Computed values

Compound  Space group  System  Functional  Remark  Result
α-aluminium oxide  -  complex formed by fluorine at the oxygen position and zinc at the aluminum position (F_O–Zn_Al), charge -1, spin 1/2, about C1 symmetry, nucleus: O with 4 Al at 1.86 to 1.98 Å, 3.17 Å from the atom with the most spin  r²SCAN on HSE06 geometries  this charge is never the stable one; in a test radical the isotropic part was over 25% off the all-electron value  a_iso(¹⁷O) -98.7 MHz; A_dip(¹⁷O) (A∥ = A_iso + 2A_dip) -5.93 MHz
monoclinic hafnium dioxide  P21/c  complex formed by calcium at the hafnium position and nitrogen at the oxygen position (Ca_Hf–N_O), charge -2, spin 1/2, on the O site with 4 Hf at a mean 2.20 Å, about C1 symmetry, nucleus: O with 2 Hf at 1.96 to 2.04 Å and 1 Ca at 2.21 Å, 2.69 Å from the atom with the most spin  r²SCAN on HSE06 geometries  in a test radical the isotropic part was over 25% off the all-electron value  a_iso(¹⁷O) -11.5 MHz; A_dip(¹⁷O) (A∥ = A_iso + 2A_dip) -5.07 MHz
monoclinic zirconium oxide  P21/c  palladium at the zirconium position (Pd_Zr), charge +1, spin 1/2, about C1 symmetry, nucleus: O with 1 Pd at 2.00 Å and 2 Zr at 2.36 to 2.39 Å, with the most spin  HSE06 hybrid DFT  a lower, rearranged state exists  a_iso(¹⁷O) -56.4 MHz; A_dip(¹⁷O) (A∥ = A_iso + 2A_dip) -127 MHz; ¹⁷O quadrupole coupling constant -12.6 MHz; quadrupolar asymmetry parameter ηQ 0.84; spin-up minus spin-down electron count in the atom's Voronoi cell 0.878 electrons; spin-up minus spin-down s occupation in the atom's PAW sphere 0.013 electrons